r²SCAN+rVV10 predicts that butanal adsorbed on Si(100)-(2×1), with one OH and one H on each dimer, and every OH on the same side of the row (coverage 0.85 per nm², intact) (remark: at best metastable, as a reacted form is lower in r2SCAN+rVV10) has a deformation energy of the surface of 0.08 eV, a deformation energy of the adsorbate of 0.03 eV, an interaction energy of the deformed adsorbate and surface of -0.78 eV and a nonlocal dispersion term of the adsorption energy of -0.25 eV.
r²SCAN+rVV10 predicts that tBuCOOH adsorbed on bare RuO2(110) (non-dissociative adsorption, θ = 0.85 nm⁻²) (remark: the slab's magnetism is unchecked; the slab's magnetism is probably much exaggerated; at best metastable, as a reacted form is lower in r2SCAN+rVV10) has a deformation energy of the surface of 0.08 eV, a deformation energy of the adsorbate of 0.11 eV, an interaction energy of the deformed adsorbate and surface of -1.20 eV and a nonlocal dispersion term of the adsorption energy of -0.50 eV.
r²SCAN+rVV10 gives pyridine adsorbed on fluorinated rutile SnO2(110), with 4.7 terminal F and 4.7 bridging F per nm² (non-dissociative adsorption, θ = 0.78 nm⁻²) a deformation energy of the surface of 1.18 eV, a deformation energy of the adsorbate of 0.05 eV, an interaction energy of the deformed adsorbate and surface of -2.48 eV and a nonlocal dispersion term of the adsorption energy of -0.36 eV.
r²SCAN+rVV10 gives CH4/Pt(111), clean surface (non-dissociative adsorption, θ = 0.94 nm⁻²) a deformation energy of the surface of 0.00 eV, a deformation energy of the adsorbate of 0.00 eV, an interaction energy of the deformed adsorbate and surface of -0.21 eV, a nonlocal dispersion term of the adsorption energy of -0.14 eV, a zero-point energy change on adsorption of 0.01 eV and a highest harmonic wavenumber of the adsorbate of 3129 cm-1.
r²SCAN+rVV10 gives EtI adsorbed on TiN(111), with a full layer of O in the places of the next N (non-dissociative adsorption, θ = 1.08 nm⁻²) (remark: an idealized termination) a deformation energy of the surface of 0.01 eV, a deformation energy of the adsorbate of 0.00 eV, an interaction energy of the deformed adsorbate and surface of -0.40 eV and a nonlocal dispersion term of the adsorption energy of -0.29 eV.
r²SCAN+rVV10 predicts that acetone adsorbed on Ru(0001), with a quarter layer of O in hcp hollows (2×2) (non-dissociative adsorption, θ = 0.99 nm⁻²) has a deformation energy of the surface of 0.04 eV, a deformation energy of the adsorbate of 0.08 eV, an interaction energy of the deformed adsorbate and surface of -1.38 eV and a nonlocal dispersion term of the adsorption energy of -0.37 eV.
r²SCAN+rVV10 predicts that SiCl4/W(110), clean surface (non-dissociative adsorption, θ = 0.88 nm⁻²) (remark: at best metastable, as a reacted form is lower in r2SCAN+rVV10) has a deformation energy of the surface of 0.07 eV, a deformation energy of the adsorbate of 0.02 eV, an interaction energy of the deformed adsorbate and surface of -0.82 eV, a nonlocal dispersion term of the adsorption energy of -0.56 eV, a zero-point energy change on adsorption of 0.01 eV and a highest harmonic wavenumber of the adsorbate of 601 cm-1.
r²SCAN+rVV10 predicts that NH3 on the bare surface of amorphous Al2O3 (non-dissociative adsorption, θ = 0.90 nm⁻²) (remark: one small patch, and a learned potential made the glass) has a deformation energy of the surface of 0.30 eV, a deformation energy of the adsorbate of 0.00 eV, an interaction energy of the deformed adsorbate and surface of -1.91 eV, a nonlocal dispersion term of the adsorption energy of -0.09 eV, a zero-point energy change on adsorption of 0.13 eV and a highest harmonic wavenumber of the adsorbate of 3569 cm-1.